First-principles data

Compound, Symmetry, Case, Functional, Remark, Result
Mo on Ta(110)-supported pseudomorphic bilayer W (one adatom), -, -, PBEsol, not checked against measurements; the added element's arrangement is assumed, hopping diffusion barrier in the easiest direction 0.850 eV
a-In-Zn-O (cation ratio In:Zn = 1:3), -, "O atom (of a hydroxyl; neighbours Zn at 2.12 Å (which has 5 O), Zn at 2.14 Å (4 O), In at 2.25 Å (5 O); H at 0.972 Å; 0.97 Å from the defect) at an O vacancy holding two H (charge +2; as one H on metal and a hydroxyl; the missing O was bonded to 1 In and 3 Zn; nearest metals Zn at 2.0 Å, Zn at 2.3 Å, Zn at 2.4 Å, In at 2.4 Å and Zn at 3.2 Å)", LAK ΔSCF on r2SCAN geometries, "a learned potential made the glass; without the cell's charged background, about 0.2 eV higher per unit of positive charge", core-level O 1s binding-energy shift (relative to its element's mean in the defect-free film) 1.72 eV
OH-terminated amorphous SiO2 (4.1 OH nm⁻²), -, "reaction O-[C4H12NSi]* + Ru(acac)3 → O-Ru(acac)2* + [C4H12NSi]acac (Ru(acac)3 = tris(acetylacetonato)ruthenium) at a full inhibitor layer of bis(dimethylamino)dimethylsilane (bound by SiMe2(NMe2)2 + H* → SiC4H12N* + C2H7N; 2.1 per nm²), 10 Pa gas pressure, 1.45 nm² cell", transition-state theory on optB88-vdW//r2SCAN+rVV10, not checked against measurements; a higher saddle may lie on the way; crowded by its periodic images; one patch of a glass that a learned potential made; the slab has a lower form; with estimated vibrations, log10 of the rate constant of the reaction from the adsorbed state in s⁻¹ (250 °C) -25.5
(001)Si/SiO2 structure (model no. 2), -, O atom (bonded to 2 Si at 1.61 to 1.72 Å with an angle of 146°; 3.3 Å from the defect's centre; 0.8 Å into the Si from the interface) at interstitial H (charge -1; 3.1 Å into the Si from the interface) in a stack, r2SCAN ΔSCF on HSE06 geometries, atoms' shifts narrowly missed their lab check; one small model of the interface, core-level O 1s binding-energy shift (relative to the same atom without the defect) -1.11 eV
isolated V⁰–Ge⁰ atom pair, -, "zero of energy at infinitely separated atoms, lowest electronic state obtained", scalar-relativistic r2SCAN, not checked against measurements; r2SCAN's free V atom has a configuration that isn't the lowest in CCSD(T), interaction energy (1.5 Å apart) 9.064 eV; interaction energy (1.6 Å apart) 4.895 eV; interaction energy (1.8 Å apart) 0.458 eV; interaction energy (2 Å apart) -1.261 eV; interaction energy (2.2 Å apart) -1.827 eV
NiSi, Pnma, Si on Ni's site paired with one Ni vacancy, r²SCAN, this method missed its lab check on diffusion in compounds, effective formation energy (stoichiometric crystal at 300 °C) 3.51 eV
CoHCl(ads) → CoCl(ads) + H(ads) on CoAl(110) with mixed Al/Co termination, -, -, r2SCAN+rVV10//rev-vdW-DF2, this method puts whole depositions too far uphill; the energy of spin polarization is rev-vdW-DF2's; the program warned about an electronic state; the slab's lower magnetic state isn't used, reaction energy (each species adsorbed separately) -0.37 eV
"Si(OH)3-N(SiH3)2 + H3O⁺ acid hydrolysis reaction in water (Si–N cleavage, silicon nitride cluster model)", -, "associative attack at 1 molar etchant, with 3 more water molecules included explicitly", LC-ωPBE-D3(BJ)/SMD//B3LYP-D4, this method missed its lab check, "Gibbs energy of the reactant complex relative to the separated reactants (25 °C) 31.4 kJ/mol; Gibbs energy of the first transition state relative to the separated reactants (Si-O forms, 25 °C) 74.6 kJ/mol; Gibbs energy of the intermediate relative to the separated reactants (adduct, 25 °C) 56.5 kJ/mol; Gibbs energy of the second transition state relative to the separated reactants (Si-N breaks and H transfer, 25 °C) 61.8 kJ/mol; Gibbs energy of the product complex relative to the separated reactants (25 °C) 6.3 kJ/mol"